DFT results

According to r²SCAN, Fe6ZnAs (space group Fm-3m) has a calculated energy band gap of 0.0 eV. At the r²SCAN level, Ba2SbCl (space group Pnma) shows a calculated energy band gap of 1.2 eV. At the HSE06 level, K2SnO3 (space group Cmc21) shows a calculated energy band gap of 4.0 eV. At the r²SCAN level, BaCuO2 (space group Cmcm) shows a calculated energy band gap of 1.4 eV. According to HSE06, Li3LaSb2 (space group P-3m1) has a calculated energy band gap of 0.4 eV. According to HSE06, TlTiF4 (space group C2/c) has a calculated energy band gap of 2.9 eV. At the r²SCAN level, F6LiV (space group #12) shows a calculated energy band gap of 3.4 eV. According to HSE06, Cu4S4Ti (space group #121) has a calculated energy band gap of 2.5 eV. According to r2SCAN+rVV10, HoKS2 (space group #140) (remark: 4f levels left out) has a calculated energy band gap of 2.8 eV. According to HSE06, S5SnTl2Y2 (space group #160) has a calculated energy band gap of 0.7 eV. According to HSE06, Ag4AsClO4 (space group #82) has a calculated energy band gap of 1.8 eV. At the r2SCAN+rVV10 level, V2O5 (space group P21/m) shows a calculated energy band gap of 2.4 eV. As measured, V2O5 (phase not stated) has an optical gap of 2.2 eV (undoped). According to an optimally tuned hybrid with spin-orbit coupling, Au2CsKS4 (space group #128) has a calculated energy band gap of 2.4 eV. At the r2SCAN+rVV10 level, NiCoFe2Se8 (space group P21/c) shows a calculated energy band gap of 0.0 eV. According to r2SCAN+rVV10, aluminum chloride (space group #14) has a calculated energy band gap of 5.6 eV. According to HSE06, Au4Cs3Na (space group #217) has a calculated energy band gap of 1.9 eV. According to HSE06, Rb3Cu3P2 (space group R-3m) has a calculated energy band gap of 2.1 eV. According to r²SCAN, Zr3Bi2Te (space group P63/mmc) (no spin) has a calculated energy band gap of 0.0 eV. According to HSE06, CoNbSn (space group #216) has a calculated energy band gap of 1.4 eV. At the HSE06 level, Cd2TiGeO6 (space group R-3) shows a calculated energy band gap of 4.0 eV. At the HSE06 level, TaNI2 (space group Imm2) shows a calculated energy band gap of 0.8 eV. According to HSE06, AgPS3 (space group #12) has a calculated energy band gap of 2.0 eV. According to r2SCAN+U, MnNa2NiO4 (space group #13) has a calculated energy band gap of 1.7 eV. According to HSE06, HfSSe (space group #166) has a calculated energy band gap of 1.4 eV.